Calculations on Cs3RbAu4O4 [Imm2] with HSE06 yield a calculated band gap of 2.6 eV.

Calculations on scheelite-type CsTcO₄ [I4₁/a] with PBEsol yield a calculated band gap of 3.7 eV.